Calculated properties

ordered W0.5Mo0.5CoB (space group Pmn2_1, no. 31), (011)-oriented surface, ISPIN = 1
functional: DFT (r2SCAN)
surface energy σ: 3.89 J m⁻²